Simulation summary

[r²SCAN] Ga4PbS7 (Pc): mean Bader charge (Pb) = 1.10 e, mean Bader charge (Ga) = 1.31 e, mean Bader charge (S) = -0.91 e
[r2SCAN+rVV10] La8NP3Te4 (R-3m) (remark: metallic, and in good metals electrons carry most of the heat): bulk over shear modulus = 1.79, longitudinal sound speed = 4.52 km/s, transverse sound speed = 2.55 km/s, mean sound speed = 2.84 km/s, Debye temperature = 275 K, minimum lattice thermal conductivity = 0.56 W/(m K)
[r²SCAN] Ru5VZr6 (Immm): nearest neighbours (Zr–Ru) = 2.82 Å, nearest neighbours (Zr–V) = 2.86 Å
[r²SCAN] Rb3Tl3PbO8 (R-3m): volume = 17.8 Å³ per atom
[r²SCAN] Ga4InMg5 (P4/mmm): absorption of a small sphere in water (400 to 700 nm) = 11 μm²/μm³, absorption of a small sphere in water (700 to 1350 nm) = 0.42 μm²/μm³
[r²SCAN] NbP2S8 (P-4n2): electron mass (in the ab plane) = 2.0 m_e, electron mass (along c) = 5.5 m_e
[HSE06] Ni2O7V2 (P21/c): computed band gap = 3.84 eV
[r²SCAN] MnNi2Pd (P4/mmm): permittivity at 633 nm (ε1) = 5.4, permittivity at 633 nm (ε2) = 26
[r2SCAN+rVV10] Ag2Ba2PSb (P-6m2): distance to the next valence band = 0.00 eV
[r²SCAN] FePd2 (P-3m1): volume = 14.2 Å³ per atom
[r²SCAN] Am3Mg2O14Sb3 (R-3m): electrons per atom (filled shells, Am 6d) = 1.1, band centre from the valence band top (filled shells, Am 6d) = -4.92 eV, electrons per atom (filled shells, Am 5f) = 6.2, band centre from the valence band top (filled shells, Am 5f) = -0.95 eV, electrons per atom (filled shells, Sb 5s) = 0.7, band centre from the valence band top (filled shells, Sb 5s) = -10.27 eV
[r²SCAN] full-Heusler MnNi2Sn: interband ε2 (0.5 eV) = 16, interband ε2 (0.75 eV) = 11, interband ε2 (1 eV) = 12, interband ε2 (1.25 eV) = 8.4, interband ε2 (1.5 eV) = 8.4, interband ε2 (2 eV) = 13
[r²SCAN] Bi2Hf6Pt (P-62m): absorption of a small sphere in water (400 to 700 nm) = 14 μm²/μm³, absorption of a small sphere in water (700 to 1350 nm) = 4.1 μm²/μm³
[r²SCAN] Hf2AlGe (P21/m): electrons per atom (filled shells, Ge 4p) = 3.0, band centre from the Fermi level (filled shells, Ge 4p) = -3.64 eV
[r²SCAN] GaHf4S8 (F-43m): field gradient Vzz (Ga) = 0.00 ×10²¹ V/m², field gradient Vzz (Hf) = 2.40 ×10²¹ V/m², field gradient's asymmetry (Hf) = 0.00, quadrupole coupling size (Hf) = 196 MHz, highest NQR line (Hf) = 41.9 MHz
[r²SCAN] Cu2F8Na (C2/m): volume = 12.9 Å³ per atom
[r²SCAN] As4Ca3Cu2Mn2 (P-3m1): Curie Weiss temperature = -1710 K
[r2SCAN+rVV10] AuCrTe4 (P2/m): elastic constant (C46) = -11.8 GPa
[r²SCAN] Nb2RuGa3 (P63/mmc): mean interband ε2 from 800 to 2500 nm = 40
[r2SCAN+rVV10] C3H6NNaO4 (P21/c): bulk over shear modulus = 1.86, longitudinal sound speed = 4.91 km/s, transverse sound speed = 2.75 km/s, mean sound speed = 3.06 km/s, Debye temperature = 447 K, minimum lattice thermal conductivity = 1.4 W/(m K)
[r2SCAN+SOC] CdSe8Zn7 (F-43m): r2SCAN gap with the coupling = 1.56 eV
[r²SCAN] HfZrTiNiPd3As4 (Pm): states at the Fermi level per eV per atom of its element (Hf 5d) = 0.12, states at the Fermi level per eV per atom of its element (Zr 4d) = 0.12, states at the Fermi level per eV per atom of its element (Ti 3d) = 0.28, states at the Fermi level per eV per atom of its element (Ni 3d) = 0.16, states at the Fermi level per eV per atom of its element (Pd 4d) = 0.056, states at the Fermi level per eV per atom of its element (As 4s) = 0.003
[r²SCAN] CoPtScSn (F-43m): permittivity at 633 nm (ε1) = 9.3, permittivity at 633 nm (ε2) = 32
[r²SCAN] Ac2N2Te (C2/c): mean Bader basin volume (Ac) = 24.6 Å³, mean Bader basin volume (N) = 14.6 Å³, mean Bader basin volume (Te) = 42.5 Å³
[r²SCAN] Sr2NiSi3 (Fmmm): resistivity times mean free path along worst axis = 57.2 ×10⁻¹⁶ Ω m²
[r²SCAN] Rh4ScSn2 (R-3m): reflectance (450 nm) = 45 %, reflectance (550 nm) = 47 %, reflectance (633 nm) = 52 %, reflectance (650 nm) = 53 %
[r²SCAN] SrCuMnS3 (P21/m): formation energy = -1.23 eV per atom
[r²SCAN] BiCa5 (Cmmm): nearest neighbours (Ca–Bi) = 3.51 Å, nearest neighbours (Ca–Ca) = 3.62 Å
[r²SCAN] NdNi2In (Pmma) (remark: 4f levels left out): computed band gap = 0.00 eV
[r²SCAN] KDy(CO3)2 (C2/c): mean Bader charge (K) = 0.89 e, mean Bader charge (Dy) = 2.32 e, mean Bader charge (C) = 2.37 e, mean Bader charge (O) = -1.32 e
[r²SCAN] AgPdSi2Y (I-4m2): formation energy = -0.69 eV per atom
[r²SCAN] LaN3W (Ama2): volume = 16.6 Å³ per atom